Computed values

zincblende Si0.5Ge0.5 [F-43m, No. 216], B atom occupying a Si lattice site complexed with interstitial O, an ordered alloy, charge -1, C1 but nearly Cs symmetry, local vibrational mode: the 2nd highest of 6, mainly a stretch of Ge-B by r²SCAN (remark: the structure may be metastable in r2SCAN) => harmonic vibrational frequency shift on substituting ¹⁰B for the defect's ¹¹B 26.5 cm⁻¹
wurtzite GaN, Li atom occupying a Ga lattice site complexed with a Si atom occupying a Ga lattice site, charge 0, Cs symmetry, local vibrational mode: the 11th highest of 11, in a phonon gap by r²SCAN (remark: its lab check passed, but had no case like this) => Δω_harm (²⁸Si→³⁰Si at defect Si) -1.3 cm⁻¹, isotope shift Δω of the harmonic mode frequency for the ⁶Li defect relative to the ⁷Li defect 11.5 cm⁻¹, Δω_harm (¹⁴N → ¹⁵N at an N site 1.73 Å from the defect Si) -1.8 cm⁻¹
cubic Y2O3, Ge atom occupying an Y lattice site complexed with interstitial H, charge +2, C1 symmetry, local vibrational mode: the 2nd highest of 3 found about its light atoms, a bend or wag of H across its bond to O by r²SCAN => deuterium isotopic shift Δν in the harmonic approximation (D substituted for the defect H) -244.8 cm⁻¹, harmonic H/D frequency ratio with the defect's H replaced by D 1.341, harmonic wavenumber shift Δν for ¹⁸O-for-¹⁶O substitution at one oxygen atom 0.99 Å from the defect's hydrogen -2.4 cm⁻¹
zincblende InP [F-43m, No. 216], C atom occupying a P lattice site complexed with an O atom occupying a P lattice site, charge 0, Cs symmetry, local vibrational mode: the highest of 6, mainly a stretch of In-C by r²SCAN (remark: the structure may be metastable in r2SCAN) => ¹²C→¹³C isotope shift of the harmonic frequency for the defect's C atom -21.2 cm⁻¹